At the PBEsol level, BaMg₉Al₃ [C2/m] shows a density of states within about 0.4 eV of the Fermi level of 0.423 states/eV per atom.